Computed values

isolated slab with 8 metal-atom layers built from bulk P21/c ZrO2 in the (101) orientation, H2O uptake: 2 per 42 Å² per face; r²SCAN+rVV10 (remark: not checked against measurements); d_1,2 (cation layers numbered from the surface, mean of both surfaces): 1.594 Å; d_2,3 (cation layers numbered from the surface, mean of both surfaces): 1.752 Å; d_3,4 (cation layers numbered from the surface, mean of both surfaces): 1.674 Å; d_4,5 (cation layers numbered from the surface, mean of both surfaces): 1.729 Å